formula & symmetry & system & method & remark & pair interaction energy (negative = attractive) [eV] \\
\hline
Mo6S7Br & P1 & close pair & HSE06 & doubtful: it includes the strain energy of another functional's geometry & 0.319 \\
Sc$_{7}$MoN$_{8}$ & No. 69 & close dopant pair & BEEF-vdW & doubtful: it includes the strain energy of another functional's geometry & -0.507 \\
CaLa13Zr2 & Amm2 & middle pair & HSEsol & doubtful: it includes the strain energy of another functional's geometry & -0.102 \\
Pd$_{8}$Al$_{7}$Ga & No. 65 & middle pair & HSEsol & doubtful: it includes the strain energy of another functional's geometry & 0.002 \\
Sr$_{3}$V$_{2}$AsO$_{7}$ & No. 8 & long dopant–dopant distance & PET-OMat-S (machine-learned potential) & - & -0.637 \\
Sr$_{4}$Zn$_{3}$SF$_{13}$ & No. 6 & close dopant pair & HSE06 & doubtful: the reference from which the result counts may be unsound & -1.396 \\
Fr$_{6}$Ga$_{8}$Sn & No. 8 & middle pair & r2SCAN & - & 0.007 \\
Nb$_{2}$Sn$_{4}$S$_{6}$Se$_{5}$Cl & No. 8 & close dopant pair & MS-B86bl & doubtful: it includes the strain energy of another functional's geometry & -0.148 \\